With GGA-PBEsol, we obtain for Sn2SbAuSe5 (P3m1) a calculated band gap of 0.0 eV. With HSE06@PBE, we obtain for TlInS2 (thallium indium sulfide) (I4/mcm) (on the lattice of TlInSe2) a calculated band gap of 1.7 eV. Experimentally, unstrained TlInS2 (C2/c) has a band gap of 2.2 eV (indirect).